* 3C-AlN, (110) surface, 6.2-Å-thick slab: MACE-MPA-0 (machine-learned potential) surface energy 2.16 J/m2
* ordered CdS$_{0.6}$Te$_{0.4}$ (space group No. 119), (100) surface, 6.6-Å-thick slab: PBE+D4 (remark: doubtful: it includes the strain energy of another functional's geometry) surface energy 0.46 J/m2
* Sc$_{3}$CoC$_{4}$ (space group No. 71), (010) surface, 4.3-Å-thick slab: DFT-PBEsol surface energy 2.45 J/m2
* ordered Hf$_{0.5}$Zr$_{0.5}$Si (space group No. 11), (100) surface, 10.6-Å-thick slab: DFT-r2SCAN (remark: doubtful: it includes the strain energy of another functional's geometry) surface energy 1.89 J/m2
* ordered W$_{0.6}$Mo$_{0.4}$ (space group No. 12), (100) surface, 6.5-Å-thick slab: DFT-PBE surface energy 3.53 J/m2
* InGaO3 (space group R-3), (0001) surface, 9.4 Å film: PBE+D3 (remark: doubtful: it includes the strain energy of another functional's geometry) surface energy 1.36 J/m2
* 4H-Au (space group No. 194), (0001) surface, 16.7-Å-thick slab: DFT-PBEsol surface energy 0.99 J/m2 [experiment: Au (Fm-3m): mean surface energy = 1.41 J/m² (at melting point, in vacuum, zero creep)]
* NbC (space group F-43m), (110) surface, 6.8 Å film: PET-MAD-S 1.6 (machine-learned potential) surface energy 2.25 J/m2 [experiment: NbC (Fm-3m): mean surface energy = 2.35 J/m²]